{"formula": "slab model of the monoclinic Hf0.5Zr0.5O2 (-111) surface (P21/c, free-standing, 6 cation layers)", "case": "Hf and Zr in alternate planes, bare, doped with 1 Zn for Hf and 1 O vacancy per 44 Å² cell, dopants in the outermost cation layer", "xc": "r2SCAN on r2SCAN+rVV10 geometries", "remark": "not checked against measurements", "solution energy (taking up wurtzite ZnO and giving off monoclinic HfO2) [eV per Zn]": 0.361, "change on doping in the vacuum-level step (face near the dopants minus far face) [eV]": 0.11}
{"formula": "a free-standing (110) film of 6 cation layers cut from rutile (P42/mnm) SnO2", "case": "2×1 cell, bare, doped with 1 Zn for Sn and 1 O vacancy per 43 Å² cell, dopants in the middle layers", "xc": "r2SCAN on r2SCAN+rVV10 geometries", "remark": "not checked against measurements", "solution energy (taking up wurtzite ZnO and giving off rutile SnO2) [eV per Zn]": 2.283, "magnitude of the change on doping in the vacuum-level step [eV]": 0.00}